1. WMoHf2O10 (Pm, no. 6): MACE-MPA-0 (machine-learned potential) (remark: doubtful: the cell and its end members may not have kept one structure) energy of mixing from HfWO5 and HfMoO5 in the Pmc21 structure 2.316 meV/atom